Simulation summary

Calculations on interstitial F in a stack of amorphous HfO2 between TiN(001) electrodes (1.7 Å from the electrode's outer plane at interface 1, 8.6×10¹³ per cm²) with r²SCAN (remark: one site in one model) yield a number of Bader electrons that the electrode gains from the defect of -0.46, a length of the F atom's shortest bond, to Ti of 2.03 Å and a Bader charge of the F atom of -0.79 e.
Calculations on V_O in TaN(001)/a-HfO2/TaN(001) with 4.8 additional O/nm² (4-fold Hf-coordinated site in a-HfO2, 9.6 Å from the electrode's outermost plane at interface 2, 8.0×10¹³ cm⁻²) with HSE (remark: one site in one model; unstable Bader basins) yield a number of Bader electrons that the electrode gains from the defect of 0.02.
Calculations on carbon on oxygen's site in a stack of monoclinic HfO2(001) sandwiched between Ti3AlC(001) electrodes (site coordinated to 2 Hf and 1 Ti, 1.5 Å from the electrode's surface plane at interface 1, 7.5×10¹³ cm⁻²) with r²SCAN (remark: one site in one model; the defect moves or rebonds away from this site) yield a number of Bader electrons that the electrode gains from the defect of -1.23, a length of the C atom's shortest bond, to Al of 2.01 Å and a Bader charge of the C atom of -2.30 e.
With HSE, we obtain for interstitial H in a stack of orthorhombic Hf0.5Zr0.5O2 between TiN(111) electrodes (d = 1.8 Å from the electrode's outermost plane, interface 1, 6.3×10¹³ cm^-2) (remark: one site in one model; run without spin) a number of Bader electrons that the electrode gains from the defect of 0.16 and a Bader charge of the H atom of -0.67 e.
With HSE, we obtain for an O vacancy in a stack of amorphous Al2O3 between TiN(001) electrodes with 5.2 more O per nm² (1.9 Å from the electrode's outer plane at interface 1, at a site bonded to 2 Al + 1 Ti, 8.6×10¹³ per cm²) (remark: one site in one model) a number of Bader electrons that the electrode gains from the defect of 0.77.
Calculations on C in place of O in the a-Al2O3 stack between Mo(110) electrodes, with an added 6.2 O/nm² (site coordinated to 1 Al and 3 Mo, 0.9 Å from the electrode's surface plane at interface 1, 8.9×10¹³ cm⁻²) with HSE (remark: one site in one model; the defect moves or rebonds away from this site; includes another atom's leaving its site) yield a number of Bader electrons that the electrode gains from the defect of -0.36 and a Bader charge of the C atom of -1.82 e.
With HSE, we obtain for oxygen vacancy defect in a monoclinic-phase ZrO2(010) capacitor with top and bottom TiN(001) electrodes and 5.5 more oxygen atoms per nm² (interface 2, m-ZrO2 side, 4.2 Å from the electrode's surface plane, site bonded to 3 Zr, 9.2×10¹³ /cm²) (remark: one site in one model) a number of Bader electrons that the electrode gains from the defect of 0.93 and a shortest distance across the vacancy, Zr-Zr of 3.66 Å.
With HSE, we obtain for N substituting for O in a stack of monoclinic HfO2(010) sandwiched between Mo(110) electrodes with 5.6 extra O atoms/nm² (site coordinated to 2 Hf and 1 Mo, 1.7 Å from the electrode's surface plane at interface 1, 9.4×10¹³ cm⁻²) (remark: one site in one model) a number of Bader electrons that the electrode gains from the defect of -0.30 and a Bader charge of the N atom of -1.55 e.
With GGA-PBEsol, we obtain for F in place of O in the a-HfO2 stack between W(110) electrodes, with an added 6.2 O/nm² (site coordinated to 1 Hf and 2 W, 1.6 Å from the electrode's surface plane at interface 1, 8.8×10¹³ cm⁻²) (remark: one site in one model) a number of Bader electrons that the electrode gains from the defect of 0.45 and a Bader charge of the F atom of -0.77 e.